Relaxed structures from a DFT study of Sn at the coincidence interface of Rh(111) with Ti-terminated TiN(111)

They can include metastable forms and reference structures, such as a clean host or a free molecule. Learned potentials proposed many of the starting structures, and made any amorphous part.

A periodic cell (N39Rh95SnTi52), relaxed in r2SCAN with the first 42 atoms held:
187
Lattice="10.7495 0 0 -5.3747 9.3093 0 5.3747 -3.1031 22.6404" pbc="T T T"
N -0.007 6.211 18.443
N 8.236 -2.382 18.465
N 11.131 -1.672 18.489
N 14.062 -0.972 18.465
N 6.213 -0.243 18.474
N 9.096 0.505 18.489
N 11.999 1.18 18.489
N 4.157 1.887 18.52
N 7.029 2.67 18.52
N 9.928 3.368 18.465
N 2.043 4.051 18.474
N 4.915 4.766 18.52
N 7.847 5.515 18.474
Ti 10.742 0.004 19.644
Ti 12.8 -2.107 19.669
Ti 4.987 -1.451 19.657
Ti 7.885 -0.723 19.669
Ti 2.906 0.68 19.663
Ti 5.868 1.402 19.665
Ti 8.7 2.19 19.663
Ti 11.541 2.843 19.669
Ti 3.639 3.527 19.665
Ti 6.594 4.395 19.665
Ti 9.505 5.058 19.657
Ti 1.61 5.716 19.657
Ti 4.495 6.453 19.663
Rh 3.951 -0.752 21.787
Rh 6.628 -0.761 21.791
Rh 9.431 -0.79 21.755
Rh 12.085 -0.733 21.755
Rh 8.003 1.464 21.804
Rh 10.709 1.537 21.755
Rh 2.626 1.647 21.804
Rh 9.418 3.81 21.787
Rh 1.387 3.95 21.791
Rh 8.087 6.134 21.791
Rh -0.007 6.211 21.763
Rh 5.473 6.212 21.804
Rh 2.733 6.264 21.787
Rh 5.28 1.582 21.918
Rh 6.732 3.795 21.918
Rh 4.089 3.946 21.918
Rh -0.042 1.542 1.414
Rh 8.051 1.533 1.405
Rh 2.653 1.557 1.403
Rh 5.378 1.552 1.403
Rh -1.402 3.873 1.438
Rh 1.288 3.857 1.435
Rh 4.006 3.861 1.4
Rh 6.694 3.895 1.401
Rh 2.696 6.174 1.44
Rh 5.37 6.221 1.407
Rh -2.701 6.253 1.433
Rh 1.368 8.513 1.436
Rh 4.035 8.52 1.42
Rh -4.047 8.563 1.417
Rh -1.341 8.574 1.441
Rh -0.014 6.21 1.475
Rh 1.317 0.77 3.588
Rh 4.014 0.791 3.609
Rh 6.699 0.774 3.607
Rh 9.379 0.77 3.61
Rh -0.041 3.095 3.608
Rh 2.664 3.101 3.6
Rh 5.353 3.102 3.602
Rh 8.026 3.098 3.612
Rh -1.391 5.439 3.6
Rh 1.324 5.419 3.614
Rh 4.033 5.426 3.589
Rh 6.695 5.436 3.602
Rh 2.678 7.745 3.617
Rh -2.707 7.776 3.611
Rh -0.013 7.765 3.622
Rh 5.36 7.759 3.61
Rh 2.657 0 5.793
Rh 5.361 0.004 5.794
Rh 8.049 0.001 5.803
Rh 10.723 -0.003 5.803
Rh 1.312 2.298 5.766
Rh 4.006 2.321 5.801
Rh 6.695 2.334 5.803
Rh 9.375 2.327 5.807
Rh 2.675 4.648 5.758
Rh -0.053 4.656 5.758
Rh 5.341 4.658 5.79
Rh 8.017 4.668 5.788
Rh -1.381 6.987 5.779
Rh 1.324 6.973 5.789
Rh 4.007 6.974 5.797
Rh 6.678 6.992 5.8
Rh -0.066 6.236 7.933
Rh 4.037 -0.763 7.974
Rh 6.723 -0.781 7.971
Rh 9.377 -0.808 8.017
Rh 12.067 -0.761 8.008
Rh 2.707 1.498 7.999
Rh 10.672 1.507 8.014
Rh 5.367 1.557 7.997
Rh 8.02 1.56 8.009
Sn 1.292 3.823 8.013
Rh 4.042 3.847 7.994
Rh 6.66 3.892 7.997
Rh 9.284 3.896 7.986
Rh 2.665 6.188 7.975
Rh 5.323 6.184 8.002
Rh 7.999 6.236 7.966
Rh -1.425 5.503 10.15
Rh 0.037 7.728 10.133
Rh 1.206 5.359 10.224
Rh -2.678 7.846 10.244
Rh 6.745 0.737 10.264
Rh 9.354 0.719 10.312
Rh 1.27 0.797 10.307
Rh 4.081 0.754 10.27
Rh 2.621 3.03 10.337
Rh 5.332 3.099 10.31
Rh 10.554 3.072 10.322
Rh 7.969 3.157 10.273
Rh 3.924 5.356 10.271
Rh 6.647 5.495 10.266
Rh 2.688 7.655 10.268
Rh 5.362 7.774 10.297
Ti 4.882 -1.387 12.395
Ti 7.842 -0.666 12.403
Ti 10.749 0.008 12.414
Ti 2.857 0.737 12.395
Ti 5.758 1.465 12.406
Ti 8.697 2.124 12.397
Ti 0.877 2.878 12.413
Ti 3.759 3.605 12.426
Ti 6.614 4.262 12.407
Ti 9.539 4.937 12.406
Ti 1.737 5.795 12.421
Ti 4.58 6.472 12.385
Ti 7.418 7.125 12.392
N -1.659 6.657 13.539
N 1.212 7.438 13.546
N 9.495 -1.171 13.57
N 12.396 -0.496 13.567
N 4.529 0.256 13.586
N 7.431 0.985 13.594
N 10.361 1.683 13.575
N 2.507 2.391 13.608
N 5.379 3.109 13.624
N 8.276 3.809 13.585
N 0.456 4.556 13.562
N 3.328 5.268 13.6
N 6.191 5.951 13.595
Ti 11.151 -1.672 14.789
Ti 3.296 -0.959 14.773
Ti 6.194 -0.222 14.776
Ti 9.096 0.497 14.797
Ti 11.999 1.189 14.799
Ti 4.141 1.909 14.793
Ti 7.033 2.642 14.79
Ti 9.935 3.345 14.785
Ti 2.078 4.065 14.787
Ti 4.955 4.779 14.793
Ti 7.853 5.487 14.773
Ti -0.001 6.217 14.753
Ti 2.895 6.944 14.782
N 12.807 -2.151 16.025
N 4.955 -1.427 16.016
N 7.847 -0.699 16.027
N 10.746 0.004 16.031
N 2.897 0.71 16.037
N 5.789 1.441 16.048
N 8.687 2.163 16.037
N 11.585 2.868 16.03
N 6.611 4.304 16.048
N 9.509 5.019 16.017
N 1.65 5.74 16.02
N 4.535 6.452 16.038
N 3.722 3.582 16.052
Ti 6.604 -1.898 17.274
Ti 9.495 -1.18 17.267
Ti 12.397 -0.486 17.269
Ti 4.549 0.236 17.288
Ti 7.447 0.971 17.286
Ti 10.343 1.683 17.27
Ti 2.479 2.378 17.288
Ti 5.37 3.108 17.318
Ti 8.266 3.835 17.288
Ti 0.417 4.544 17.276
Ti 3.293 5.254 17.29
Ti 6.184 5.977 17.285
Ti 9.088 6.68 17.274

A periodic cell (N39Rh95SnTi52), relaxed in r2SCAN with the first 42 atoms held:
187
Lattice="10.7495 0 0 -5.3747 9.3093 0 5.3747 -3.1031 22.6404" pbc="T T T"
N -0.007 6.211 18.443
N 8.236 -2.382 18.465
N 11.131 -1.672 18.489
N 14.062 -0.972 18.465
N 6.213 -0.243 18.474
N 9.096 0.505 18.489
N 11.999 1.18 18.489
N 4.157 1.887 18.52
N 7.029 2.67 18.52
N 9.928 3.368 18.465
N 2.043 4.051 18.474
N 4.915 4.766 18.52
N 7.847 5.515 18.474
Ti 10.742 0.004 19.644
Ti 12.8 -2.107 19.669
Ti 4.987 -1.451 19.657
Ti 7.885 -0.723 19.669
Ti 2.906 0.68 19.663
Ti 5.868 1.402 19.665
Ti 8.7 2.19 19.663
Ti 11.541 2.843 19.669
Ti 3.639 3.527 19.665
Ti 6.594 4.395 19.665
Ti 9.505 5.058 19.657
Ti 1.61 5.716 19.657
Ti 4.495 6.453 19.663
Rh 3.951 -0.752 21.787
Rh 6.628 -0.761 21.791
Rh 9.431 -0.79 21.755
Rh 12.085 -0.733 21.755
Rh 8.003 1.464 21.804
Rh 10.709 1.537 21.755
Rh 2.626 1.647 21.804
Rh 9.418 3.81 21.787
Rh 1.387 3.95 21.791
Rh 8.087 6.134 21.791
Rh -0.007 6.211 21.763
Rh 5.473 6.212 21.804
Rh 2.733 6.264 21.787
Rh 5.28 1.582 21.918
Rh 6.732 3.795 21.918
Rh 4.089 3.946 21.918
Rh -0.029 1.548 1.417
Rh 8.061 1.538 1.405
Rh 2.664 1.564 1.406
Rh 5.388 1.559 1.403
Rh -1.394 3.88 1.438
Rh 1.3 3.861 1.432
Rh 4.016 3.868 1.404
Rh 6.703 3.901 1.403
Rh 2.709 6.176 1.44
Rh 5.384 6.225 1.406
Rh -2.694 6.257 1.431
Rh 1.378 8.518 1.432
Rh 4.047 8.523 1.417
Rh -4.032 8.566 1.418
Rh -1.332 8.581 1.438
Rh -0.005 6.213 1.476
Rh 1.335 0.791 3.607
Rh 4.031 0.797 3.611
Rh 6.716 0.781 3.607
Rh 9.397 0.775 3.607
Rh -0.024 3.088 3.594
Rh 2.68 3.109 3.609
Rh 5.369 3.11 3.603
Rh 8.042 3.106 3.611
Rh -1.361 5.439 3.611
Rh 1.343 5.426 3.613
Rh 4.037 5.427 3.612
Rh 6.713 5.441 3.608
Rh -2.702 7.792 3.594
Rh 0.004 7.774 3.612
Rh 2.711 7.76 3.595
Rh 5.379 7.766 3.607
Rh 2.68 0.007 5.797
Rh 5.387 0.014 5.795
Rh 8.077 0.011 5.793
Rh 10.744 0.008 5.811
Rh 1.331 2.317 5.794
Rh 4.027 2.325 5.803
Rh 6.719 2.342 5.803
Rh 9.402 2.335 5.797
Rh -0.011 4.633 5.752
Rh 2.68 4.645 5.795
Rh 5.361 4.664 5.802
Rh 8.042 4.674 5.794
Rh -1.373 7.01 5.751
Rh 1.368 7 5.753
Rh 4.027 6.991 5.798
Rh 6.701 7.004 5.794
Sn -0.003 6.216 7.947
Rh 9.41 -0.785 8.011
Rh 12.1 -0.75 8.012
Rh 4.044 -0.707 7.977
Rh 6.776 -0.714 7.969
Rh 2.703 1.553 8.01
Rh 5.397 1.573 7.996
Rh 8.055 1.582 8.01
Rh 10.725 1.562 8.011
Rh 1.354 3.808 7.969
Rh 4.026 3.859 7.996
Rh 6.691 3.903 7.995
Rh 9.342 3.873 7.976
Rh 2.729 6.169 7.976
Rh 5.356 6.2 8.011
Rh 7.984 6.243 7.97
Rh 1.294 5.367 10.196
Rh -1.382 5.527 10.2
Rh 0.092 7.764 10.2
Rh 1.31 0.805 10.301
Rh 4.111 0.78 10.273
Rh 6.792 0.78 10.277
Rh 9.405 0.75 10.3
Rh -0.103 3.119 10.257
Rh 2.642 3.053 10.277
Rh 5.374 3.112 10.292
Rh 8.025 3.19 10.273
Rh 3.987 5.372 10.272
Rh 6.688 5.508 10.279
Rh 2.734 7.677 10.257
Rh 5.405 7.786 10.301
Rh -2.635 7.854 10.26
Ti 4.866 -1.401 12.417
Ti 7.824 -0.673 12.399
Ti 10.74 0.002 12.413
Ti 2.851 0.731 12.391
Ti 5.747 1.459 12.408
Ti 8.681 2.114 12.391
Ti 0.864 2.865 12.399
Ti 3.75 3.603 12.406
Ti 6.606 4.261 12.407
Ti 9.516 4.925 12.417
Ti 1.714 5.791 12.418
Ti 4.568 6.473 12.394
Ti 7.409 7.127 12.4
N 9.483 -1.172 13.569
N 12.388 -0.497 13.569
N 4.521 0.252 13.591
N 7.42 0.979 13.597
N 10.352 1.68 13.569
N 2.498 2.391 13.596
N 5.367 3.106 13.618
N 8.26 3.8 13.593
N 0.444 4.548 13.553
N 3.317 5.266 13.591
N 6.181 5.949 13.597
N -1.675 6.648 13.555
N 1.204 7.432 13.554
Ti 11.143 -1.673 14.792
Ti 3.286 -0.96 14.782
Ti 6.187 -0.226 14.779
Ti 9.089 0.494 14.791
Ti 11.992 1.189 14.792
Ti 4.132 1.908 14.789
Ti 7.022 2.637 14.789
Ti 9.927 3.338 14.782
Ti 2.07 4.063 14.778
Ti 4.945 4.774 14.789
Ti 7.841 5.482 14.78
Ti -0.01 6.209 14.757
Ti 2.885 6.941 14.782
N 12.8 -2.153 16.028
N 4.95 -1.43 16.02
N 7.843 -0.701 16.028
N 10.741 0.004 16.03
N 2.89 0.711 16.037
N 5.782 1.44 16.049
N 8.681 2.16 16.037
N 11.58 2.866 16.027
N 3.715 3.581 16.049
N 6.603 4.3 16.049
N 9.504 5.014 16.02
N 1.646 5.736 16.019
N 4.53 6.45 16.037
Ti 6.602 -1.899 17.276
Ti 9.492 -1.181 17.268
Ti 12.394 -0.486 17.268
Ti 4.547 0.236 17.289
Ti 7.445 0.97 17.285
Ti 10.34 1.681 17.269
Ti 2.477 2.377 17.285
Ti 5.368 3.108 17.317
Ti 8.264 3.834 17.288
Ti 0.415 4.542 17.276
Ti 3.291 5.253 17.289
Ti 6.181 5.975 17.285
Ti 9.086 6.679 17.276

A periodic cell (N39Rh95SnTi52), relaxed in r2SCAN with the first 42 atoms held:
187
Lattice="10.7495 0 0 -5.3747 9.3093 0 5.3747 -3.1031 22.6404" pbc="T T T"
N -0.007 6.211 18.443
N 8.236 -2.382 18.465
N 11.131 -1.672 18.489
N 14.062 -0.972 18.465
N 6.213 -0.243 18.474
N 9.096 0.505 18.489
N 11.999 1.18 18.489
N 4.157 1.887 18.52
N 7.029 2.67 18.52
N 9.928 3.368 18.465
N 2.043 4.051 18.474
N 4.915 4.766 18.52
N 7.847 5.515 18.474
Ti 10.742 0.004 19.644
Ti 12.8 -2.107 19.669
Ti 4.987 -1.451 19.657
Ti 7.885 -0.723 19.669
Ti 2.906 0.68 19.663
Ti 5.868 1.402 19.665
Ti 8.7 2.19 19.663
Ti 11.541 2.843 19.669
Ti 3.639 3.527 19.665
Ti 6.594 4.395 19.665
Ti 9.505 5.058 19.657
Ti 1.61 5.716 19.657
Ti 4.495 6.453 19.663
Rh 3.951 -0.752 21.787
Rh 6.628 -0.761 21.791
Rh 9.431 -0.79 21.755
Rh 12.085 -0.733 21.755
Rh 8.003 1.464 21.804
Rh 10.709 1.537 21.755
Rh 2.626 1.647 21.804
Rh 9.418 3.81 21.787
Rh 1.387 3.95 21.791
Rh 8.087 6.134 21.791
Rh -0.007 6.211 21.763
Rh 5.473 6.212 21.804
Rh 2.733 6.264 21.787
Rh 5.28 1.582 21.918
Rh 6.732 3.795 21.918
Rh 4.089 3.946 21.918
Rh -0.027 1.547 1.414
Rh 8.067 1.539 1.401
Rh 2.664 1.565 1.404
Rh 5.392 1.559 1.401
Rh -1.388 3.88 1.437
Rh 1.3 3.865 1.432
Rh 4.018 3.87 1.402
Rh 6.707 3.904 1.399
Rh 2.71 6.181 1.44
Rh 5.386 6.228 1.405
Rh -2.69 6.258 1.431
Rh 1.383 8.517 1.433
Rh 4.051 8.525 1.417
Rh -4.032 8.568 1.417
Rh -1.331 8.579 1.438
Rh -0.001 6.213 1.474
Rh 1.339 0.79 3.601
Rh 4.035 0.799 3.601
Rh 6.723 0.783 3.598
Rh 9.401 0.777 3.603
Rh -0.019 3.106 3.605
Rh 2.685 3.113 3.6
Rh 5.372 3.114 3.595
Rh 8.047 3.11 3.595
Rh -1.356 5.442 3.612
Rh 1.347 5.43 3.617
Rh 4.041 5.431 3.608
Rh 6.713 5.446 3.603
Rh -2.688 7.785 3.605
Rh 0.01 7.775 3.612
Rh 2.703 7.756 3.613
Rh 5.381 7.768 3.607
Rh 2.69 0.013 5.783
Rh 5.396 0.018 5.778
Rh 8.079 0.017 5.796
Rh 10.749 0.012 5.804
Rh 1.324 2.333 5.769
Rh 4.034 2.333 5.785
Rh 9.401 2.342 5.791
Rh 6.736 2.352 5.771
Rh 2.686 4.649 5.791
Rh -0.01 4.658 5.778
Rh 5.368 4.666 5.797
Rh 8.05 4.673 5.783
Rh -1.346 6.987 5.759
Rh 1.357 6.991 5.783
Rh 4.035 6.991 5.8
Rh 6.71 7.003 5.797
Rh 4.072 -0.792 7.911
Rh 2.662 1.578 7.942
Rh 5.431 1.589 7.938
Rh 0.005 6.21 7.923
Rh 6.762 -0.757 7.966
Rh 9.417 -0.777 8.009
Rh 12.102 -0.748 8.004
Rh 8.063 1.589 7.998
Rh 10.728 1.565 8.002
Rh 1.322 3.859 7.954
Rh 4.032 3.867 7.986
Rh 6.708 3.912 7.979
Rh 9.369 3.915 7.974
Rh 2.692 6.176 7.972
Rh 5.367 6.204 8.005
Rh 8.043 6.248 7.961
Sn 4.124 0.81 10.078
Rh 1.299 5.381 10.128
Rh -1.345 5.542 10.138
Rh -0.094 3.119 10.248
Rh 0.138 7.715 10.168
Rh 1.278 0.816 10.314
Rh 6.838 0.768 10.288
Rh 9.427 0.755 10.309
Rh 2.625 3.089 10.284
Rh 5.4 3.168 10.299
Rh 8.038 3.203 10.268
Rh 3.991 5.385 10.262
Rh 6.718 5.523 10.283
Rh 2.765 7.686 10.251
Rh -2.636 7.849 10.25
Rh 5.421 7.792 10.308
Ti 4.868 -1.422 12.409
Ti 7.824 -0.68 12.405
Ti 10.725 -0.001 12.427
Ti 5.781 1.468 12.44
Ti 8.683 2.118 12.391
Ti 0.852 2.86 12.405
Ti 3.755 3.606 12.414
Ti 6.61 4.265 12.418
Ti 9.507 4.922 12.39
Ti 1.712 5.785 12.395
Ti 4.563 6.475 12.394
Ti 7.396 7.13 12.416
Ti 2.802 0.726 12.484
N 0.438 4.549 13.54
N -1.679 6.643 13.548
N 9.476 -1.176 13.578
N 12.374 -0.5 13.59
N 4.522 0.25 13.571
N 7.424 0.979 13.608
N 10.344 1.679 13.579
N 2.493 2.4 13.606
N 5.368 3.109 13.628
N 8.262 3.802 13.593
N 3.311 5.266 13.589
N 6.177 5.952 13.603
N 1.203 7.422 13.55
Ti 11.141 -1.667 14.799
Ti 3.293 -0.96 14.785
Ti 6.172 -0.228 14.769
Ti 9.083 0.495 14.799
Ti 11.983 1.191 14.807
Ti 4.134 1.906 14.798
Ti 7.025 2.641 14.798
Ti 9.923 3.344 14.779
Ti 2.066 4.057 14.775
Ti 4.945 4.776 14.792
Ti 7.843 5.484 14.781
Ti -0.012 6.203 14.75
Ti 2.882 6.937 14.784
N 12.801 -2.153 16.03
N 4.95 -1.433 16.018
N 7.838 -0.703 16.026
N 10.736 0.003 16.039
N 2.89 0.71 16.041
N 5.782 1.438 16.049
N 8.681 2.162 16.04
N 11.577 2.87 16.032
N 3.713 3.581 16.049
N 9.503 5.015 16.018
N 1.643 5.735 16.016
N 4.525 6.449 16.039
N 6.603 4.302 16.05
Ti 6.601 -1.898 17.275
Ti 9.49 -1.183 17.273
Ti 12.394 -0.488 17.273
Ti 4.547 0.235 17.292
Ti 7.444 0.969 17.287
Ti 10.338 1.682 17.27
Ti 2.476 2.378 17.288
Ti 5.367 3.108 17.319
Ti 8.264 3.834 17.289
Ti 0.414 4.542 17.275
Ti 3.288 5.252 17.289
Ti 6.179 5.975 17.288
Ti 9.086 6.678 17.276

A slab (N39Rh95SnTi52, net moment 9.4 μB), relaxed in r2SCAN with the first 42 atoms held:
187
Lattice="10.7495 0 0 -5.3747 9.3093 0 0 0 33.36" pbc="T T F"
N -0.822 3.368 12.535
N 2.042 4.051 12.544
N -2.903 5.515 12.544
N -0.008 6.21 12.513
N 2.861 6.926 12.535
N -2.062 8.337 12.535
N 0.837 9.066 12.544
N 9.095 0.505 12.559
N 1.25 1.18 12.559
N 4.157 1.887 12.59
N 7.029 2.67 12.59
N 4.915 4.766 12.59
N 5.756 7.637 12.559
Ti 10.742 0.004 13.714
Ti 2.906 0.68 13.732
Ti 5.868 1.401 13.734
Ti 8.7 2.19 13.732
Ti 0.792 2.842 13.739
Ti 3.639 3.526 13.734
Ti 6.594 4.394 13.734
Ti -1.244 5.057 13.727
Ti 1.609 5.716 13.727
Ti 4.495 6.453 13.732
Ti -3.324 7.202 13.739
Ti -0.388 7.858 13.727
Ti 2.509 8.586 13.739
Rh -0.04 1.537 15.825
Rh -0.008 6.21 15.833
Rh 4.056 8.519 15.825
Rh -4.039 8.576 15.825
Rh 8.003 1.464 15.874
Rh 2.625 1.646 15.874
Rh -1.332 3.81 15.857
Rh 1.386 3.95 15.861
Rh -2.662 6.133 15.861
Rh 5.472 6.212 15.874
Rh 2.733 6.264 15.857
Rh 1.253 8.548 15.861
Rh -1.425 8.557 15.857
Rh 5.28 1.582 15.988
Rh 6.731 3.795 15.988
Rh 4.089 3.945 15.988
Ti 10.741 0.005 6.5
Ti 2.886 0.722 6.504
Ti 5.779 1.438 6.508
Ti 8.673 2.152 6.504
Ti 0.819 2.868 6.503
Ti 3.713 3.585 6.508
Ti 6.606 4.3 6.508
Ti -1.249 5.016 6.503
Ti 1.647 5.734 6.503
Ti 4.54 6.449 6.504
Ti -3.317 7.165 6.503
Ti -0.423 7.883 6.503
Ti 2.472 8.599 6.503
N 4.54 0.244 7.633
N 7.434 0.962 7.633
N -0.42 1.676 7.629
N 2.475 2.39 7.633
N 5.367 3.107 7.636
N 8.26 3.824 7.633
N 0.407 4.538 7.629
N 3.3 5.255 7.633
N 6.191 5.971 7.633
N -1.664 6.688 7.629
N 1.233 7.406 7.629
N 4.125 8.121 7.629
N -3.729 8.835 7.629
Ti 9.088 0.485 8.841
Ti 1.235 1.196 8.841
Ti -0.837 3.348 8.842
Ti 2.059 4.058 8.843
Ti -2.905 5.497 8.842
Ti -0.008 6.211 8.838
Ti 2.886 6.925 8.843
Ti 5.778 7.642 8.841
Ti -2.073 8.36 8.842
Ti 0.823 9.077 8.843
Ti 4.13 1.913 8.851
Ti 7.02 2.633 8.851
Ti 4.951 4.776 8.851
N 10.742 0.004 10.095
N 2.889 0.716 10.098
N 5.783 1.44 10.106
N 8.677 2.158 10.098
N 0.825 2.866 10.093
N 3.715 3.581 10.106
N 6.603 4.301 10.106
N -1.249 5.017 10.088
N 1.646 5.733 10.088
N 4.534 6.449 10.098
N -3.321 7.162 10.093
N -0.421 7.882 10.088
N 2.472 8.604 10.093
Ti -0.411 1.68 11.342
Ti 4.117 8.126 11.342
Ti -3.729 8.825 11.342
Ti 4.551 0.238 11.36
Ti 7.446 0.971 11.359
Ti 2.477 2.375 11.359
Ti 5.367 3.107 11.387
Ti 8.26 3.836 11.36
Ti 0.413 4.539 11.351
Ti 3.289 5.248 11.361
Ti 6.177 5.977 11.359
Ti -1.665 6.681 11.351
Ti 1.229 7.411 11.352
Rh 1.327 0.796 18.114
Rh 6.671 0.759 18.15
Rh 9.389 0.765 18.114
Rh 0.008 3.123 18.12
Rh 2.681 3.153 18.148
Rh -1.329 5.418 18.138
Rh 6.749 5.411 18.148
Rh -2.69 7.741 18.119
Rh -0.033 7.752 18.138
Rh 2.658 7.768 18.119
Rh 5.384 7.762 18.114
Rh 3.982 0.775 18.154
Rh 5.368 3.107 18.192
Rh 8.079 3.075 18.156
Rh 1.339 5.462 18.152
Rh 4.038 5.473 18.156
Rh 2.664 0 20.32
Rh 5.347 0.007 20.332
Rh 8.052 0.011 20.318
Rh 10.742 0.005 20.309
Rh 1.339 2.33 20.317
Rh 4.018 2.333 20.341
Rh 6.711 2.323 20.349
Rh 9.406 2.318 20.32
Rh 8.061 4.643 20.332
Rh -0.001 4.655 20.329
Rh 2.69 4.673 20.339
Rh 5.378 4.663 20.341
Rh -1.363 6.981 20.322
Rh 1.332 7 20.329
Rh 4.029 7.004 20.32
Rh 6.71 6.983 20.318
Rh -0.005 1.555 22.527
Rh 2.679 1.554 22.53
Rh 5.368 1.556 22.543
Rh 8.059 1.555 22.539
Rh -1.337 3.886 22.507
Rh 1.339 3.884 22.525
Rh 4.016 3.891 22.517
Rh 6.715 3.882 22.543
Rh -2.693 6.208 22.524
Rh -0.006 6.212 22.52
Rh 2.682 6.216 22.526
Rh 5.368 6.215 22.531
Rh -4.04 8.538 22.526
Rh -1.352 8.538 22.526
Rh 1.337 8.53 22.507
Rh 4.024 8.542 22.527
Rh 1.335 0.781 24.708
Rh 4.027 0.783 24.712
Rh 6.711 0.789 24.725
Rh 9.394 0.784 24.716
Rh -0.013 3.111 24.699
Rh 2.685 3.111 24.7
Rh 5.375 3.104 24.728
Rh 8.05 3.103 24.724
Rh -1.35 5.427 24.695
Rh 1.335 5.437 24.712
Rh 4.022 5.431 24.701
Rh 6.711 5.43 24.711
Rh -2.695 7.759 24.703
Rh -0.004 7.766 24.697
Rh 2.672 7.769 24.699
Rh 5.364 7.764 24.708
Rh -0.002 0.003 26.868
Rh 2.68 0.003 26.864
Rh -1.295 2.325 26.879
Rh 1.341 2.333 26.865
Rh 3.975 2.322 26.88
Rh -2.673 4.711 26.878
Rh -0.01 4.656 26.857
Rh 2.689 4.657 26.858
Rh 5.352 4.71 26.879
Rh -1.348 6.986 26.861
Rh 1.338 6.995 26.857
Rh 4.024 6.987 26.865
Rh 6.712 6.989 26.864
Rh -0.04 9.274 26.877
Rh 2.716 9.275 26.88
Sn 6.714 2.333 27.205
